Computed values

According to HSE06-D3//r2SCAN+rVV10, W(CO)6 on amorphous SiO2 with 4.1 Si-CH3 groups/nm² (adsorbed without dissociation, 0.69/nm²) (remark: not checked against measurements; one small patch, and a learned potential made the glass) has an adsorption energy (negative if bound) of -0.68 eV.
At the r2SCAN level, a Ga atom (bonded to 4 O; 3.43 Å from the defect) at an O vacancy holding one H (charge +1; as H on metal; the missing O was bonded to 2 In and 1 Ga; nearest metals Ga at 1.8 Å, In at 2.0 Å, In at 2.4 Å, Zn at 3.2 Å and Zn at 3.3 Å) in InGaZnO4 (amorphous, quench rate = 3 K/ps) (remark: not checked against measurements; a learned potential made the glass; without the cell's charged background, about 0.2 eV higher per unit of positive charge; with the core hole its sign may differ) shows a ΔE_B(Ga 1s, initial state) with respect to the pristine-film Ga average of 0.43 eV and a Ga 1s binding energy shift in the initial-state approximation, relative to the same atom without the defect of 0.18 eV.
At the optB88-vdW//rev-vdW-DF2 level, the CH3OH* fragmentation step giving CH3* + OH* on a θ-CuAl2(001) slab terminated by Al (remark: not checked against measurements) shows a reaction energy with each species adsorbed separately of -1.78 eV.
At the harmonic transition-state theory on optB88-vdW//rev-vdW-DF2 level, the reaction CH2NH* → CH2* + NH* on Si-terminated NbSi2(10-12) (remark: the same calculation in rev-vdW-DF2 missed its lab check on barriers; the surface itself rearranges) shows a log10 of the rate constant of the forward reaction in s⁻¹ at 200 °C of 5.2, a log10 of the rate constant of the forward reaction in s⁻¹ at 300 °C of 6.7, a log10 of the rate constant of the forward reaction in s⁻¹ at 400 °C of 7.7, a log10 of the site-normalized backward rate constant in s⁻¹ at unit coverages, 300 °C of -4.3 and a log10 of the reactive sticking coefficient at 300 °C of 0.0.
At the PBEsol on HSE06 geometries level, Fe incorporated on the Al sublattice (Fe_{Al}) in α-Al2O3 (R-3c, #167) (charge -1, spin 2, about C1 symmetry, nucleus: O with 3 Al at 1.81 to 1.93 Å and 1 Fe at 2.14 Å, 2.14 Å from the atom with the most spin, mean of 3 alike) shows an isotropic part of the ¹⁷O hyperfine tensor of -11.2 MHz, an electron–nuclear dipolar coupling constant T for ¹⁷O (A∥ = A_iso + 2T) of -2.57 MHz, an eQV_zz/h at the ¹⁷O nucleus of 2.28 MHz and an atomic spin population (Voronoi partitioning) of 0.061 electrons.
According to DD-r2SCAN, Cd incorporated on the Al sublattice (Cd_{Al}) in wurtzite AlN (P63mc, #186) (spin magnetic moments of 1 and 0 μB in charge states 0 and -1, respectively) (remark: such values missed their lab check) has a 0 K emission peak width (FWHM) for capture of a CBM electron by the 0 charge state of 0.50 eV and an emission FWHM at 0 K for hole capture in charge state -1 of 0.45 eV.
At the r2SCAN+rVV10 level, ZrO2 in the tetragonal P42/nmc structure with Ta replacing 3.12% of the cations and N replacing 1.56% of the anions (unstressed, disorder represented by a single Zr31TaO63N quasirandom cell) shows an average effective coordination number of Ta of 4.5, an average bond length of Ta of 1.958 Å, an average effective coordination number of Zr of 6.7, an average bond length of Zr of 2.155 Å, an average effective coordination number of O of 3.3 and an average bond length of O of 2.150 Å.
According to PBEsol on rescaled r2SCAN geometries, an added hydrogen atom in amorphous Ta36Si14N50 (in one cell, at the highest saddle of the easiest endless path, with nearby atoms Si 1.55, Ta 1.79, N 2.06 Å away, without zero-point energy) (remark: not checked against measurements; a cell of the glass isn't fully settled; for H in metallic glasses such barriers are mostly above the measured ones; a learned potential made the glass) has an activation energy for permeation per atom relative to H2 gas of 0.81 eV and an E_a,diff of 1.09 eV.
At the r2SCAN level, an In atom (bonded to 5 O; to 4 O without the defect; 3.95 Å from the defect) at an O vacancy (charge 0; the missing O was bonded to 2 Ga and 1 Zn; nearest metals Zn at 1.6 Å, Ga at 1.6 Å, Ga at 1.6 Å, Ga at 3.1 Å and Ga at 3.3 Å) in a-In–Ga–Zn–O with cation ratio In:Ga:Zn = 1:2:1 (remark: not checked against measurements; a learned potential made the glass; with the core hole its sign may differ) shows a ΔE_B(In 1s, initial state) with respect to the pristine-film In average of 0.24 eV and an In 1s binding energy shift in the initial-state approximation, relative to the same atom without the defect of -0.04 eV.
According to HSE06, the Y interstitial (Y_{i}) in c-Si (charge 0, spin 3/2, about Td symmetry, nucleus: Si with 4 Si at 2.33 to 2.50 Å and 1 Y at 2.84 Å, 2.84 Å from the atom with the most spin, mean of 6 alike) (remark: the ground state is unsure; probably depends on the cell's size; the isotropic part lacks core polarization) has an A_iso(²⁹Si) of 0.38 MHz and a ²⁹Si dipolar hyperfine coupling T (A∥ = a_iso + 2T) of -2.72 MHz.
At the r2SCAN on r2SCAN+rVV10 geometries level, a free-standing wurtzite (P6_3mc) ZnO(10-10) slab with 6 cation layers (2×1 lateral supercell (A = 34 Å²), top and bottom surfaces each carrying 2 HCl) (remark: not checked against measurements; sensitive to the arrangement of H) shows a vacuum-level difference ΔE_vac between the two sides (absolute value) of 0.00 eV.
At the scalar-relativistic r2SCAN level, an isolated pair of neutral C and Os atoms (lowest electronic state found, positive if the Os end is positive) shows a μ at 0.2 Å separation of -2.28 D, a μ at 0.25 Å separation of -2.90 D, a μ at 0.3 Å separation of -3.66 D, a μ at 0.35 Å separation of -3.77 D, a μ at 0.4 Å separation of -3.29 D and a μ at 0.45 Å separation of -2.99 D.
According to ωB97M-V//ωB97X-D3(BJ), the dipolar dissociation (DD) channel e⁻ + BH2(PH3) → H⁻ + [BH(PH3)]⁺ + e⁻ (gas phase) (remark: not checked against measurements) has a reaction threshold energy from thermochemistry at 0 K of 10.45 eV.
At the rev-vdW-DF2 level, NBN/Ir(111) shows a total net Bader charge summed over the adsorbate atoms of -0.82 e, a work function shift on adsorption at 1 adsorbate per 1.03 nm² of 0.05 eV and a highest harmonic wavenumber of the adsorbate of 1421 cm^-1.
At the ωB97M-V//PBE0-D3(BJ) level, the gas-phase reaction Sr(OiPr)2 → SrH(OiPr) + Me2CO (remark: not checked against measurements) shows a reaction enthalpy ΔH_r at T = 298 K of 203.2 kJ mol⁻¹, a Gibbs free energy change of the reaction at 298 K and 1 bar of 149 kJ mol⁻¹, a Gibbs free energy change of the reaction at 500 K and 1 bar of 111 kJ mol⁻¹ and a Gibbs free energy change of the reaction at 700 K and 1 bar of 72 kJ mol⁻¹.
According to RPBE//rev-vdW-DF2, the CHCHCHC* + O* → CCHCHC* + OH* step on the (211) surface of Rh has a ΔE‡ from the separately adsorbed reactants of 1.33 eV.
According to DD-PBE0, interstitial O in amorphous In-Zn-O with an In/Zn atomic ratio of 5/1 (peroxide dumbbell when relaxed at charge 0, O–In 2.11/2.27 Å at one end, O–Zn 2.15 Å and O–In 2.23/2.23 Å at the other) (remark: a learned potential made the glass; not checked against measurements, and a related check on crystals missed; one site in one model) has a transition level ε(0/-2) measured down from the CBM of 0.58 eV and a transition level ε(0/-2) measured from the VBM of 1.96 eV.
At the r2SCAN+rVV10 level, the reaction Si-N + HBr → Si-Br + H-N of one molecule with one Si-N bond in Si2N2O glass (at one Si–N bond (1.72 Å) chosen for its low-lying transition state, where the attacked Si has 1 O and 3 N neighbors and the leaving N has 3 Si, at 87° and 122° to the bond) (remark: a learned potential made the glass) shows a zero-point energy correction to the pre-reaction complex energy (relative to the free gas and the empty glass) of 0.08 eV.
At the rev-vdW-DF2 level, *HCHO → *HCO + *H over Mo(321) shows a r(C···H) of the scissile bond in the transition structure of 1.65 Å, a transition-state imaginary-mode wavenumber with immobile slab atoms, sign dropped of 962 cm^-1, a net atomic Bader charges summed over the adsorbate in the transition state of -1.16 e and a ZPE correction to the forward barrier of -0.13 eV.
At the PBEsol ΔSCF on r2SCAN+rVV10 geometries level, a surface Cu atom (bonded to 9 Cu, and to O of the adsorbate; level with the adsorbate-free surface's top heavy atom; one of 5 alike) beside reacted H2O2 (split into 2 × OH (on Cu)) on bare Cu(111) (coverage 1.14 per nm²) (remark: other products may be lower) shows a BE(Cu 2p3/2) relative to the Fermi edge with single-line experimental calibration of 932.42 eV and a XPS chemical shift of Cu 2p3/2 from the substrate component of -0.39 eV.
According to a collision-limit estimate on PBE0-D3(BJ), the gas-phase reaction SbH → Sb + H (remark: not checked against measurements) has a log₁₀ of the upper-bound high-pressure-limit rate coefficient in s⁻¹ at 200 °C of -11.6, a log₁₀ of the upper-bound high-pressure-limit rate coefficient in s⁻¹ at 300 °C of -7.0 and a log₁₀ of the upper-bound high-pressure-limit rate coefficient in s⁻¹ at 400 °C of -3.8.
According to LC-ωPBE, a Si dangling bond (backed by two Si and one Ge, a model of the Pb1 centre) near the interface of SiO2 on strained Si0.75Ge0.25(001), lattice-matched in-plane to Si (1.0 Å into the Si0.75Ge0.25 from interface 1, total charge 0, reaction: Si• + HF → Si-F + H) (remark: one path at one site in one model; a route with other bond changes is lower; an end point may not be fully relaxed; more than one step, with one saddle converged; not checked against measurements) has a barrier height for the reverse reaction of 1.65 eV.
According to RPBE//rev-vdW-DF2, nickel adatom layer on the NiAl(110) surface exposing both aluminum and nickel (lateral cell area: 0.94 nm²) (remark: not checked against measurements; may include the slab's own magnetism; the program warned about an electronic state) has an adlayer formation energy per adsorbate at 22.4/nm², with bulk Ni as the reference state of 0.28 eV.
At the r2SCAN+rVV10 level, the reaction Si(nBu)(OH)3 → Si(nBu)(OH)2* + OH* (Si(nBu)(OH)3 = butyltrihydroxysilane) on bare W(110) (1.13 nm² cell) shows a Bader partial charge on the reacting W atom in the transition-state structure of 0.21 e, a Bader partial charge on the reacting Si atom in the transition-state structure of 2.07 e and a Bader partial charge on the reacting O atom in the transition-state structure of -1.28 e.